CsLi2BS3 (Pnma, #62); r²SCAN + spin-orbit coupling; valence spin splitting 0.00 meV; valence spin splitting coefficient α 0.00 eV Å; conduction spin splitting 0.00 meV; conduction spin splitting coefficient α 0.00 eV Å
PbH2F6 (C2/c, #15); r²SCAN + spin-orbit coupling; valence spin splitting 0.00 meV; valence spin splitting coefficient α 0.00 eV Å; conduction spin splitting 0.00 meV; conduction spin splitting coefficient α 0.00 eV Å
CeRh2O5 (Pnma, #62); r²SCAN + spin-orbit coupling; valence spin splitting 0.00 meV; valence spin splitting coefficient α 0.00 eV Å; conduction spin splitting 0.00 meV; conduction spin splitting coefficient α 0.00 eV Å
YInGa2Br6 (R3); r²SCAN + spin-orbit coupling; valence spin splitting 7 meV; valence spin splitting coefficient α 0.14 eV Å; conduction spin splitting 31 meV; conduction spin splitting coefficient α 0.21 eV Å
C5H4BaN2O5 (P-1, #2); r²SCAN + spin-orbit coupling; valence spin splitting 0.00 meV; valence spin splitting coefficient α 0.00 eV Å; conduction spin splitting 0.00 meV; conduction spin splitting coefficient α 0.00 eV Å
low-BaSi2O5; r²SCAN + spin-orbit coupling; valence spin splitting 0.00 meV; valence spin splitting coefficient α 0.00 eV Å; conduction spin splitting 0.00 meV; conduction spin splitting coefficient α 0.00 eV Å
Rb2PdI4 (P4/mmm, #123); r²SCAN + spin-orbit coupling; valence spin splitting 0.00 meV; valence spin splitting coefficient α 0.00 eV Å; conduction spin splitting 0.00 meV; conduction spin splitting coefficient α 0.00 eV Å
C17H18O2 (P21); r²SCAN + spin-orbit coupling; valence spin splitting 0.00 meV; conduction spin splitting 0.00 meV
TlCdAsBr6 (P312); r²SCAN + spin-orbit coupling; valence spin splitting 37 meV; valence spin splitting coefficient α 0.33 eV Å; conduction spin splitting 15 meV; conduction spin splitting coefficient α 0.39 eV Å
BaPH (R3m); r²SCAN + spin-orbit coupling; valence spin splitting 0.00 meV; conduction spin splitting 0.00 meV; conduction spin splitting coefficient α 0.11 eV Å
NaLiHgBr4 (Imma, #74); r²SCAN + spin-orbit coupling; valence spin splitting 0.00 meV; valence spin splitting coefficient α 0.00 eV Å; conduction spin splitting 0.00 meV; conduction spin splitting coefficient α 0.00 eV Å
Ca2SnSe3 (P-3m1, #164); r²SCAN + spin-orbit coupling; valence spin splitting 0.00 meV; valence spin splitting coefficient α 0.00 eV Å; conduction spin splitting 0.00 meV; conduction spin splitting coefficient α 0.00 eV Å